DFT results

With DFT-r2SCAN, we obtain for tetragonal ordered Hf0.5Ti2.5Sb in P-4m2, tetragonal a V/N of 19 Å^3/atom.